Calculated properties

crystal  space group  method  result  experiment
NpCu2Ge2  I4/mmm  DFT (LDA)  density of electronic states g(E) within roughly 0.4 eV on either side of the Fermi level 1.559 states/eV per atom; spin polarization ratio near the Fermi energy 83.23 %; highest spin moment of any atom 3.527 μB  ordered moment 1.2 μB (ThCr2Si2 type, for Np)
IrWO5  Amm2  HSEsol  density of electronic states g(E) within roughly 0.4 eV on either side of the Fermi level 0.193 states/eV per atom  -